When W_{i} in alpha-Al2O3 (R-3c) (charge +1, spin 1/2, about Ci symmetry, nucleus: Al with 6 O at 1.83 to 1.98 Å, 3.69 Å from the atom with the most spin, mean of 2 alike) is calculated with HSE06 hybrid DFT (remark: the isotropic part lacks core polarization), the principal ²⁷Al hyperfine coupling of smallest magnitude is 2.99 MHz, the ²⁷Al principal hyperfine constant A_ii (middle in magnitude) is 3.04 MHz and the largest-magnitude principal value of the ²⁷Al hyperfine tensor is 4.68 MHz.

When N_{i} in wurtzite AlN (charge -2, spin 1/2, about Cs symmetry, nucleus: Al with 4 N at 1.75 to 1.92 Å, 1.75 Å from the atom with the most spin) is calculated with HSE06 hybrid DFT (remark: this charge is never the stable one; the isotropic part lacks core polarization), the principal ²⁷Al hyperfine coupling of smallest magnitude is -12.0 MHz, the ²⁷Al principal hyperfine constant A_ii (middle in magnitude) is -19.4 MHz and the largest-magnitude principal value of the ²⁷Al hyperfine tensor is -19.8 MHz.